Calculated properties

Crystal, Space group, Functional, Minimum magnesium–rhodium bond distance d_min [Å]
Mg-Rh compound Mg4Rh3, I4/mmm, r²SCAN, 2.63